DFT results

compound  space group  theory  remark  energy relative to the C2/m ordering with 65% unlike pairs [meV/atom]
orthorhombic WSeS  Imm2  BEEF-vdW  doubtful: it includes the strain energy of another functional's geometry  0.853